First-principles data

| Formula | Space group | System | Functional | Remark | Result |
|---|---|---|---|---|---|
| α-Al2O3 | R-3c | interstitial Ni, net spin 0 μB at charge 0 and 1 μB at charge -1 | HISS | one charge is never the lowest (negative U); such values missed their lab check | E_rel (q = 0, from the q = -1 geometry) 2.00 eV; Huang–Rhys S of the final charge state 0 after a vertical transition at the geometry of charge state -1 55; ħω_eff, charge state q = 0, along the 0/-1 configuration coordinate 32 meV; ħω_eff, charge state q = -1, along the 0/-1 configuration coordinate 34 meV; PL band width W(0 K) for hole capture by the -1 state 0.69 eV |
| quartz (silica) | P3221 | pair made of a substitutional N impurity at the O site and F in an interstitial position, spin state with total moment 1 μB for defect charge -1 and 0 μB for defect charge -2 | HISS | it has rearranged away from the named sites; the pair isn't bound at some charges; such values missed their lab check | E_rel (q = -1, from the q = -2 geometry) 1.66 eV; E_rel (q = -2, from the q = -1 geometry) 2.52 eV |